DFT results

- CaPtAl (Pnma): PBE computed band gap 0.00 eV
- Cr$_2$HF$_7$ (I4$_1$md): r²SCAN+U density 3.00 g/cm³, energy above competing phases 40 meV/atom
- CdFeSc4O8 (F-43m): r²SCAN+U density 4.49 g/cm³, energy above competing phases 32 meV/atom
- HgCr2O4 (Fd-3m): r²SCAN+rVV10 (remark: the magnetic order is undecided) magnetic moment 0.86 μB/atom